Relaxed structures from a DFT study of an O vacancy near the interface of SiO2 on Si(001)

They can include metastable forms and reference structures, such as a clean host or a free molecule. Learned potentials proposed many of the starting structures, and made any amorphous part.

A reaction's end (H7O85Si166, net moment 1 μB), relaxed in r2SCAN:
258
Lattice="12.1738 0 0 0 12.1738 0 -0.3008 0.1299 29.8115" pbc="T T T"
O 0.972 8.337 0.005
O 5.978 6.079 0.102
Si 9.363 11.255 0.117
O 3.819 1.397 0.21
Si 2.466 8.962 0.411
Si 2.268 0.935 0.54
O 10.422 10.095 0.484
Si 4.489 5.564 0.639
Si 11.733 7.686 0.633
Si 7.119 10.571 0.632
Si 5.299 1.933 0.692
Si 11.913 3.916 0.733
Si 7.466 6.622 0.674
Si 9.566 3.291 0.894
O 9.882 0.311 1.016
Si 2.327 10.993 1.685
Si 3.523 7.349 1.828
Si 6.119 0.089 1.922
Si 7.208 8.594 1.935
Si 10.913 9.438 1.928
Si 1.121 2.442 1.951
Si 8.418 4.971 2.038
Si 12.106 5.876 1.983
Si 4.826 3.744 2.068
Si 9.665 1.402 2.221
Si 4.179 11.569 3.147
Si 5.33 8.015 3.244
Si 0.519 10.425 3.167
Si 2.925 3.148 3.316
Si 1.768 6.647 3.261
Si 9.044 9.098 3.334
Si 7.808 0.695 3.436
Si 6.646 4.289 3.412
Si 10.252 5.561 3.388
Si 11.586 1.789 3.451
Si 1.127 8.555 4.544
Si 3.549 1.227 4.564
Si 5.995 6.183 4.645
Si 4.755 9.811 4.63
Si 10.879 3.684 4.696
Si 2.367 4.923 4.724
Si 8.444 10.967 4.671
Si -0.047 12.116 4.725
Si 7.207 2.487 4.791
Si 9.653 7.348 4.763
Si 1.782 0.615 6.019
Si 5.334 1.838 6.024
Si 0.523 4.311 6.049
Si 4.203 5.532 6.041
Si 11.524 7.976 6.021
Si 2.932 9.161 5.973
Si 6.597 10.372 6.013
Si 10.263 11.561 6.049
Si 9.067 3.077 6.082
Si 7.802 6.739 6.063
Si 9.67 1.232 7.401
Si 1.143 2.458 7.37
Si 4.777 3.679 7.384
Si 8.429 4.906 7.418
Si -0.074 6.14 7.393
Si 3.565 7.357 7.379
Si 7.204 8.562 7.413
Si 10.878 9.76 7.421
Si 2.358 10.97 7.381
Si 5.987 12.196 7.382
Si 7.823 0.638 8.737
Si 11.495 1.859 8.747
Si 2.956 3.08 8.742
Si 1.752 6.73 8.75
Si 4.172 11.572 8.749
Si 6.599 4.272 8.762
Si 10.27 5.527 8.753
Si 5.385 7.939 8.769
Si 9.041 9.147 8.775
Si 0.532 10.397 8.758
Si -0.076 0.053 10.121
Si 3.561 1.244 10.092
Si 7.231 2.457 10.117
Si 10.898 3.695 10.108
Si 2.369 4.901 10.112
Si 5.982 6.094 10.135
Si 9.636 7.31 10.141
Si 1.123 8.554 10.095
Si 4.779 9.764 10.12
Si 8.431 10.997 10.107
Si 5.388 1.842 11.448
Si 1.748 0.655 11.484
Si 9.062 3.101 11.466
Si 0.567 4.276 11.476
Si 4.163 5.495 11.524
Si 7.809 6.681 11.509
Si 11.48 7.935 11.461
Si 2.945 9.136 11.454
Si 6.602 10.392 11.465
Si 10.258 11.622 11.462
Si 9.679 1.294 12.822
Si 4.799 3.635 12.849
Si -0.028 6.109 12.807
Si 7.18 8.547 12.796
Si 10.833 9.768 12.785
Si 2.326 10.958 12.783
Si 5.98 12.215 12.831
Si 1.189 2.477 12.891
Si 8.441 4.864 12.912
Si 3.53 7.345 12.866
Si 7.819 0.736 14.148
Si 8.984 9.192 14.128
Si 0.499 10.327 14.117
Si 11.502 1.891 14.21
Si 10.355 5.519 14.167
Si 5.37 7.978 14.182
Si 4.129 11.548 14.153
Si 3.049 2.999 14.294
Si 6.571 4.226 14.272
Si 1.735 6.693 14.264
Si 9.716 7.391 15.44
Si 8.362 11.066 15.437
Si 5.984 6.161 15.501
Si -0.104 12.155 15.454
Si 10.934 3.719 15.598
Si 2.508 4.878 15.607
Si 1.053 8.541 15.583
Si 4.766 9.779 15.575
Si 3.57 1.091 15.656
Si 7.127 2.377 15.722
Si 7.955 6.566 16.671
Si 10.265 11.429 16.739
Si 8.893 3.519 16.805
Si 6.444 10.922 16.79
Si 1.756 0.1 16.87
Si 0.68 4.314 16.925
Si 11.243 8.451 16.894
Si 2.828 9.347 16.858
Si 5.525 1.046 17.014
Si 4.313 5.558 17.02
O 8.287 5.02 17.116
O 10.718 9.944 17.266
O 2.309 10.812 17.369
O 0.433 5.782 17.592
H 4.807 4.335 17.723
H 10.013 0.128 17.916
O 7.882 7.588 17.948
O 0.997 3.334 18.197
O 3.086 8.405 18.194
O 6.93 10.145 18.169
O 1.247 0.752 18.28
O 9.292 3.007 18.312
O 11.332 7.819 18.401
Si 4.18 7.285 18.658
Si 11.696 6.311 18.817
Si 7.063 8.668 18.825
O 10.367 5.403 18.865
O 5.568 8.072 18.954
Si 1.545 2.109 19.097
Si 4.569 1.356 19.212
O 3.162 2.21 19.273
Si 9.64 4.092 19.467
O 4.286 12.028 19.802
O 3.806 6.678 20.142
O 5.597 2.132 20.197
O 8.29 4.516 20.214
O 0.357 6.259 20.18
O 7.837 8.829 20.23
O 0.744 2.061 20.512
O 10.679 3.439 20.478
H 9.446 6.962 20.605
H 2.116 10.975 20.607
O 6.177 5.757 20.948
O 7.956 1.328 21.028
H 2.509 7.749 21.005
Si 3.439 11.393 21.061
O 10.587 0.91 21.195
Si 11.476 2.274 21.23
O 8.853 11.061 21.248
Si 4.764 6.361 21.439
Si 6.547 1.964 21.495
Si 7.376 4.827 21.491
Si 0.557 6.943 21.629
Si 8.147 9.647 21.594
Si 9.12 0.412 21.685
O 1.831 7.927 21.667
O 4.226 10.133 21.699
O 11.427 7.816 21.988
O 6.801 3.442 22.106
O 3.304 0.368 22.2
O 5.07 7.727 22.23
O 4.012 5.247 22.328
O 6.736 9.843 22.345
O 5.831 1.041 22.626
O 9.129 8.858 22.591
Si 5.243 9.289 22.612
O 11.596 2.839 22.741
O 8.201 5.57 22.657
O 0.674 5.704 22.667
Si 4.31 1.136 23.202
O 3.895 2.692 23.168
Si 10.452 8.187 23.21
O 8.986 0.6 23.289
Si 3.855 4.238 23.583
Si 10.845 3.683 23.931
Si 9.253 5.427 23.889
O 10.021 6.855 24.033
Si 1.041 5.33 24.191
O 11.268 9.162 24.221
O 4.979 9.455 24.21
O 2.419 4.509 24.257
O 11.288 0.33 24.447
Si 9.823 0.994 24.606
O 4.222 0.457 24.676
O 5.021 4.521 24.678
O 10.005 2.587 24.791
O -0.121 4.368 24.794
O 1.168 6.697 25.028
O 1.674 12.014 24.968
O 4.794 7.067 25.139
O 8.417 5.145 25.254
Si 5.426 8.52 25.462
O 7.051 8.497 25.612
Si 0.194 12.2 25.599
Si 3.067 0.12 25.761
Si 11.163 9.395 25.828
O 9.075 0.443 25.905
Si 4.942 5.629 25.857
O 9.572 9.407 26.095
O 11.881 10.791 26.275
Si 1.122 7.402 26.478
O 2.261 8.551 26.508
O 0.298 1.346 26.575
O 11.869 8.165 26.633
Si 8.06 9.268 26.626
O 2.897 1.419 26.724
Si 7.766 5.084 26.723
O 6.289 5.743 26.729
O 3.302 11.029 26.736
O 3.672 5.264 26.768
O 7.45 10.759 26.817
O 4.817 8.995 26.89
O 7.474 3.562 27.174
Si 8.276 12.1 27.187
Si 3.323 9.504 27.264
Si 1.547 1.951 27.458
O 1.741 3.571 27.618
O 1.382 6.232 27.59
O 7.269 1.045 27.755
Si 2.471 5.027 27.812
O 8.734 5.889 27.753
O 8.156 8.483 28.035
Si 7.289 2.529 28.395
O 9.32 11.731 28.365
Si 8.737 7.16 28.791
O 1.271 1.227 28.885
O 3.021 9.403 28.853
H -0.162 4.285 29.136
O 5.895 2.627 29.234
H 6.033 10.486 29.2
O 8.563 2.803 29.346
O 3.155 5.173 29.276
O 10.269 7.434 29.321

A reaction's end (H7O85Si166, net moment 1 μB), relaxed in r2SCAN:
258
Lattice="12.1738 0 0 0 12.1738 0 -0.3008 0.1299 29.8115" pbc="T T T"
O 0.953 8.346 0.01
O 5.964 6.097 0.128
Si 9.355 11.283 0.086
O 3.801 1.405 0.222
Si 2.45 8.964 0.403
Si 2.252 0.936 0.549
O 10.415 10.126 0.469
Si 4.473 5.572 0.648
Si 11.716 7.701 0.644
Si 7.112 10.59 0.62
Si 5.276 1.942 0.713
Si 11.9 3.928 0.738
Si 7.445 6.655 0.701
Si 9.551 3.311 0.9
O 9.863 0.342 0.989
Si 2.32 10.994 1.685
Si 3.508 7.359 1.829
Si 6.108 0.095 1.925
Si 7.189 8.625 1.947
Si 10.896 9.464 1.917
Si 1.107 2.449 1.953
Si 8.406 4.991 2.043
Si 12.094 5.887 1.989
Si 4.809 3.755 2.081
Si 9.653 1.413 2.214
Si 5.314 8.028 3.249
Si 0.51 10.43 3.166
Si 4.17 11.57 3.15
Si 2.91 3.152 3.323
Si 1.758 6.653 3.265
Si 9.036 9.114 3.333
Si 7.801 0.7 3.434
Si 11.574 1.791 3.448
Si 6.637 4.299 3.415
Si 10.243 5.567 3.394
Si 1.117 8.561 4.546
Si 3.54 1.229 4.566
Si 5.987 6.193 4.646
Si 4.743 9.818 4.639
Si 10.87 3.687 4.696
Si 2.358 4.929 4.729
Si 8.437 10.976 4.676
Si 12.121 12.121 4.725
Si 7.2 2.492 4.789
Si 9.648 7.359 4.761
Si 1.776 0.615 6.022
Si 5.329 1.841 6.023
Si 4.197 5.537 6.043
Si 11.518 7.978 6.024
Si 2.922 9.164 5.979
Si 6.591 10.377 6.017
Si 9.06 3.078 6.081
Si 0.516 4.311 6.051
Si 7.797 6.746 6.061
Si 10.259 11.564 6.051
Si 9.666 1.235 7.402
Si 1.139 2.459 7.373
Si 4.773 3.681 7.384
Si 8.425 4.909 7.413
Si 12.096 6.14 7.394
Si 3.563 7.36 7.383
Si 7.202 8.566 7.413
Si 10.876 9.761 7.423
Si 2.351 10.971 7.388
Si 5.981 12.201 7.383
Si 7.82 0.639 8.738
Si 11.492 1.857 8.748
Si 2.955 3.078 8.744
Si 10.266 5.521 8.75
Si 6.598 4.274 8.759
Si 1.75 6.725 8.751
Si 5.387 7.94 8.771
Si 9.041 9.145 8.775
Si 0.527 10.393 8.765
Si 4.169 11.575 8.752
Si -0.077 0.053 10.123
Si 3.559 1.245 10.099
Si 7.23 2.459 10.117
Si 10.894 3.692 10.11
Si 2.371 4.897 10.117
Si 5.986 6.093 10.135
Si 9.634 7.301 10.136
Si 1.121 8.544 10.098
Si 4.784 9.766 10.119
Si 8.436 10.997 10.103
Si 2.95 9.13 11.445
Si 1.743 0.655 11.489
Si 5.392 1.84 11.451
Si 9.06 3.098 11.47
Si 0.566 4.271 11.476
Si 4.171 5.49 11.524
Si 7.815 6.671 11.512
Si 11.475 7.913 11.459
Si 6.613 10.391 11.463
Si 10.258 11.623 11.462
Si 9.682 1.295 12.829
Si -0.038 6.09 12.818
Si 7.187 8.541 12.789
Si 10.828 9.754 12.765
Si 2.334 10.951 12.771
Si 6.006 12.217 12.83
Si 1.184 2.479 12.898
Si 4.811 3.633 12.856
Si 8.445 4.856 12.926
Si 3.533 7.34 12.86
Si 8.989 9.188 14.121
Si 0.498 10.299 14.084
Si 4.153 11.534 14.126
Si 7.837 0.741 14.173
Si 11.496 1.899 14.225
Si 10.355 5.493 14.201
Si 5.379 7.962 14.172
Si 3.053 3.003 14.288
Si 6.584 4.212 14.292
Si 1.736 6.685 14.253
Si 9.712 7.389 15.435
Si 8.378 11.055 15.445
Si -0.094 12.132 15.4
Si 5.977 6.146 15.504
Si 3.618 1.089 15.613
Si 2.507 4.882 15.605
Si 1.045 8.525 15.568
Si 4.78 9.764 15.554
Si 10.928 3.703 15.671
Si 7.171 2.386 15.77
Si 7.944 6.574 16.663
Si 10.296 11.426 16.725
Si 1.802 0.078 16.754
Si 2.833 9.328 16.821
Si 6.446 10.914 16.782
Si 8.902 3.547 16.945
Si 0.695 4.327 16.946
Si 11.236 8.442 16.893
Si 5.558 1.037 17
Si 4.301 5.556 17.029
O 8.311 5.061 17.175
O 10.741 9.945 17.266
O 2.338 10.806 17.309
O 0.425 5.782 17.633
H 4.789 4.328 17.726
H 10.058 0.146 17.89
O 7.839 7.617 17.913
O 1.285 0.767 18.128
O 1.07 3.356 18.206
O 3.054 8.404 18.174
O 6.877 10.146 18.183
O 11.291 7.81 18.399
O 9.226 3.091 18.491
Si 4.125 7.278 18.672
Si 7.011 8.66 18.816
Si 11.72 6.336 18.871
Si 1.62 2.066 19.003
O 5.52 8.059 18.965
O 10.427 5.401 19.056
Si 4.644 1.339 19.203
O 3.227 2.171 19.212
Si 9.715 4.094 19.679
O 4.368 12.014 19.803
O 5.643 2.134 20.207
O 0.429 6.395 20.201
O 3.705 6.697 20.155
O 7.808 8.785 20.212
O 0.818 1.862 20.385
O 10.806 3.323 20.56
O 8.48 4.627 20.56
H 2.183 10.985 20.588
O 6.077 5.71 20.769
O 8.577 11.191 21.005
O 10.585 0.777 21.095
O 8.039 1.549 21.116
Si 3.508 11.387 21.052
Si 11.599 2.054 21.168
H 2.357 8.1 21.176
Si 4.715 6.34 21.396
Si 6.563 2.05 21.537
Si 8.123 9.719 21.493
Si 9.087 0.418 21.612
Si 7.263 4.939 21.553
Si 0.545 6.952 21.708
O 4.272 10.102 21.675
O 1.643 8.131 21.82
O 3.381 0.351 22.2
O 6.704 3.541 22.153
O 11.291 7.517 22.197
O 5.07 7.689 22.2
O 4.049 5.232 22.361
O 9.333 9.177 22.393
O 6.778 9.759 22.378
O 0.903 5.665 22.616
Si 5.267 9.242 22.602
O 5.887 1.074 22.653
O -0.192 2.373 22.71
O 7.696 5.9 22.786
O 9.014 0.396 23.232
Si 4.356 1.13 23.221
O 3.931 2.682 23.195
Si 10.374 8.313 23.247
H 9.854 4.885 23.449
Si 11.078 3.418 23.61
Si 3.899 4.225 23.622
Si 8.815 5.839 23.961
Si 1.081 5.263 24.165
O 9.526 7.273 24.17
O 11.297 9.202 24.24
O 4.981 9.425 24.193
O 2.47 4.48 24.319
O 11.242 0.244 24.507
Si 9.791 0.945 24.534
O 10.013 2.55 24.506
O -0.111 4.257 24.616
O 4.236 0.442 24.69
O 5.039 4.506 24.749
O 1.663 12.042 24.948
O 1.067 6.605 25.056
O 4.831 7.051 25.133
O 8.204 5.27 25.326
Si 5.431 8.515 25.461
O 7.056 8.513 25.631
Si 0.195 12.19 25.621
Si 3.056 12.283 25.753
O 8.991 0.564 25.87
Si 4.898 5.637 25.905
Si 11.178 9.418 25.853
O 9.585 9.493 26.112
O -0.228 10.775 26.331
Si 1.073 7.356 26.487
O 2.241 8.481 26.49
O 0.291 1.349 26.578
O 11.837 8.151 26.639
Si 8.069 9.309 26.627
O 2.893 1.394 26.739
O 3.25 10.99 26.7
Si 7.649 5.13 26.827
O 3.577 5.317 26.751
O 7.441 10.796 26.792
O 6.161 5.756 26.9
O 4.79 8.982 26.876
O 7.425 3.581 27.2
Si 3.284 9.468 27.237
Si 8.253 12.148 27.163
Si 1.543 1.937 27.467
O 1.731 3.557 27.634
O 1.309 6.213 27.633
O 7.236 1.059 27.778
Si 2.425 5.028 27.833
O 8.669 5.907 27.818
O 8.169 8.525 28.037
O 9.311 11.767 28.33
Si 7.259 2.541 28.418
Si 8.712 7.204 28.823
O 2.986 9.386 28.829
O 1.259 1.212 28.891
H -0.176 4.292 29.14
H 6.013 10.492 29.197
O 5.87 2.643 29.259
O 3.146 5.176 29.279
O 10.251 7.448 29.334
O 8.542 2.822 29.354

A reaction's end (H7O85Si166, net moment 1 μB), relaxed in r2SCAN:
258
Lattice="12.1738 0 0 0 12.1738 0 -0.3008 0.1299 29.8115" pbc="T T T"
O 0.974 8.334 0.004
O 5.979 6.076 0.099
Si 9.365 11.251 0.119
O 3.82 1.392 0.21
Si 2.468 8.958 0.41
Si 2.269 0.931 0.539
O 10.423 10.09 0.483
Si 4.489 5.56 0.635
Si 11.735 7.682 0.632
Si 7.12 10.569 0.632
Si 5.299 1.927 0.694
Si 11.915 3.913 0.734
Si 7.468 6.62 0.668
Si 9.569 3.286 0.896
O 9.887 0.305 1.02
Si 2.328 10.99 1.684
Si 3.525 7.346 1.826
Si 6.12 0.085 1.925
Si 7.21 8.59 1.932
Si 10.914 9.433 1.927
Si 1.123 2.438 1.952
Si 8.42 4.969 2.034
Si 12.108 5.873 1.983
Si 4.828 3.742 2.066
Si 9.668 1.398 2.223
Si 4.18 11.566 3.148
Si 5.332 8.012 3.243
Si 0.52 10.422 3.167
Si 2.927 3.145 3.315
Si 1.771 6.645 3.26
Si 9.045 9.095 3.333
Si 7.81 0.693 3.437
Si 6.648 4.288 3.409
Si 10.253 5.559 3.387
Si 11.589 1.787 3.452
Si 1.129 8.553 4.544
Si 3.551 1.225 4.564
Si 5.997 6.181 4.644
Si 4.757 9.808 4.63
Si 10.88 3.683 4.696
Si 2.369 4.921 4.724
Si 8.446 10.964 4.671
Si -0.044 12.113 4.726
Si 7.209 2.486 4.79
Si 9.655 7.345 4.763
Si 1.785 0.613 6.019
Si 5.336 1.837 6.024
Si 0.525 4.31 6.05
Si 4.205 5.531 6.041
Si 11.525 7.974 6.021
Si 2.934 9.159 5.973
Si 6.599 10.37 6.013
Si 10.265 11.56 6.05
Si 9.068 3.076 6.082
Si 7.804 6.737 6.062
Si 9.672 1.231 7.402
Si 1.145 2.457 7.371
Si 4.779 3.678 7.384
Si 8.431 4.905 7.419
Si -0.071 6.139 7.394
Si 3.568 7.356 7.379
Si 7.206 8.56 7.412
Si 10.881 9.758 7.422
Si 2.361 10.969 7.381
Si 5.99 12.195 7.381
Si 7.825 0.638 8.739
Si 11.497 1.858 8.747
Si 2.959 3.08 8.742
Si 4.176 11.572 8.749
Si 6.601 4.272 8.763
Si 10.272 5.526 8.754
Si 1.755 6.729 8.751
Si 5.387 7.939 8.77
Si 9.043 9.146 8.775
Si 0.534 10.397 8.758
Si -0.073 0.053 10.121
Si 3.564 1.244 10.092
Si 7.232 2.457 10.119
Si 10.9 3.695 10.109
Si 2.374 4.901 10.114
Si 5.984 6.094 10.136
Si 9.638 7.309 10.142
Si 1.127 8.554 10.095
Si 4.783 9.764 10.122
Si 8.433 10.995 10.107
Si 1.752 0.656 11.484
Si 5.389 1.843 11.452
Si 9.064 3.101 11.468
Si 0.571 4.278 11.475
Si 4.167 5.495 11.527
Si 7.811 6.682 11.511
Si 11.483 7.936 11.461
Si 2.948 9.137 11.454
Si 6.606 10.393 11.469
Si 10.259 11.621 11.46
Si 9.677 1.291 12.821
Si -0.024 6.112 12.806
Si 7.185 8.548 12.8
Si 10.835 9.77 12.785
Si 2.331 10.96 12.783
Si 5.984 12.218 12.835
Si 1.194 2.479 12.89
Si 4.801 3.635 12.855
Si 8.443 4.866 12.914
Si 3.533 7.347 12.868
Si 8.989 9.195 14.132
Si 0.503 10.329 14.116
Si 7.821 0.739 14.156
Si 11.505 1.887 14.199
Si 10.359 5.524 14.165
Si 5.373 7.98 14.185
Si 4.133 11.551 14.155
Si 3.048 3.005 14.301
Si 6.576 4.225 14.278
Si 1.738 6.697 14.266
Si 9.727 7.396 15.443
Si 8.363 11.067 15.443
Si 5.984 6.16 15.502
Si -0.101 12.159 15.45
Si 10.936 3.714 15.582
Si 2.504 4.886 15.617
Si 1.059 8.546 15.583
Si 4.771 9.783 15.578
Si 3.573 1.095 15.658
Si 7.135 2.381 15.736
Si 7.959 6.571 16.663
Si 10.268 11.437 16.737
Si 8.91 3.53 16.809
Si 6.446 10.923 16.8
Si 1.758 0.105 16.87
Si 0.666 4.311 16.921
Si 11.253 8.461 16.901
Si 2.833 9.353 16.859
Si 5.526 1.048 17.02
Si 4.314 5.565 17.028
O 8.307 5.032 17.115
O 10.724 9.954 17.265
O 2.311 10.817 17.369
O 0.364 5.769 17.582
H 4.805 4.34 17.73
H 10.018 0.14 17.912
O 7.878 7.597 17.933
O 0.994 3.339 18.195
O 3.093 8.415 18.198
O 6.924 10.147 18.183
O 1.243 0.756 18.278
O 9.341 3.047 18.316
O 11.357 7.847 18.413
Si 4.18 7.291 18.669
Si 11.69 6.333 18.835
Si 7.067 8.665 18.83
O 10.325 5.489 18.969
O 5.573 8.068 18.973
Si 1.538 2.113 19.096
Si 4.563 1.36 19.213
O 3.155 2.214 19.275
Si 9.635 4.127 19.491
O 4.28 12.033 19.808
O 3.791 6.686 20.148
O 5.592 2.14 20.196
O 8.257 4.5 20.212
O 0.407 6.27 20.164
O 7.865 8.805 20.224
O 0.732 2.07 20.508
O 10.673 3.467 20.502
H 2.109 10.976 20.601
O 7.946 1.32 21.024
O 6.155 5.746 20.962
H 2.478 7.817 21.045
Si 3.43 11.394 21.061
O 10.576 0.92 21.183
Si 11.466 2.283 21.231
O 8.856 11.054 21.244
Si 4.743 6.36 21.446
Si 6.54 1.958 21.493
Si 7.357 4.818 21.496
Si 0.548 6.931 21.631
Si 8.149 9.638 21.584
Si 9.115 0.408 21.679
O 1.798 7.944 21.717
O 4.213 10.131 21.7
O 11.373 7.752 21.959
O 6.792 3.431 22.119
O 3.289 0.365 22.204
O 5.055 7.725 22.236
O 3.985 5.248 22.331
O 6.728 9.837 22.316
O 5.819 1.02 22.608
O 8.205 5.569 22.641
O 9.117 8.849 22.594
Si 5.238 9.289 22.607
O 11.593 2.831 22.748
O 0.672 5.689 22.665
Si 4.304 1.129 23.2
O 3.901 2.687 23.167
Si 10.438 8.164 23.2
O 8.986 0.594 23.284
Si 3.845 4.232 23.584
Si 10.838 3.678 23.932
Si 9.241 5.417 23.887
O 10.004 6.846 24.045
Si 1.037 5.318 24.191
O 11.277 9.136 24.197
O 4.988 9.46 24.206
O 2.407 4.485 24.261
O 11.292 0.332 24.434
Si 9.824 0.988 24.6
O 4.224 0.45 24.675
O 5.013 4.526 24.674
O 10 2.582 24.794
O -0.133 4.367 24.798
H 6.883 2.236 24.881
O 1.175 6.686 25.024
O 1.677 12.014 24.958
O 4.791 7.072 25.137
O 8.395 5.131 25.245
Si 5.428 8.523 25.458
O 7.052 8.493 25.61
Si 0.196 12.195 25.587
Si 3.067 0.115 25.758
Si 11.167 9.383 25.803
O 9.091 0.428 25.904
Si 4.935 5.633 25.854
O 9.575 9.401 26.069
O 11.884 10.779 26.248
Si 1.123 7.394 26.472
O 2.263 8.541 26.508
O 0.298 1.335 26.572
O 11.869 8.158 26.618
Si 8.067 9.266 26.616
O 2.897 1.414 26.721
Si 7.758 5.086 26.721
O 6.281 5.743 26.728
O 3.293 11.024 26.733
O 3.665 5.266 26.763
O 7.457 10.756 26.811
O 4.817 8.997 26.886
O 7.472 3.568 27.187
Si 8.282 12.097 27.184
Si 3.321 9.499 27.261
Si 1.547 1.944 27.455
O 1.74 3.565 27.616
O 1.375 6.226 27.589
O 7.276 1.045 27.746
O 8.734 5.895 27.739
Si 2.467 5.022 27.81
O 8.171 8.488 28.028
Si 7.292 2.523 28.398
O 9.322 11.728 28.366
Si 8.741 7.161 28.784
O 1.272 1.223 28.884
O 3.022 9.4 28.851
H -0.16 4.282 29.136
O 5.898 2.615 29.237
H 6.035 10.485 29.199
O 8.567 2.793 29.349
O 3.155 5.169 29.273
O 10.272 7.427 29.319
